Computed values

Formula & Symmetry & Method & Remark & Result \\
\hline
MnB₄ & Pnnm, orthorhombic & PBEsol & - & net moment 0.11 μB/atom \\
ZrBrCl & P2₁/m, monoclinic & HSE06+D3 & doubtful & mean electron mass 0.63 m_e \\